VASP (PBEsol) run on GaSb incorporating 40% AlSb and 10^19.5 zinc atoms per cm³, grown at 450 °C with anion share 0.5 under a hydrogen pressure of 10^−3 bar and subsequently heat-treated at 350 °C finished: log10 of the holes per cm³ = 19.50, acceptor level = 0.0184 eV, log10 of the compensating charge per cm³ = 12.49, supersaturation = -0.326 eV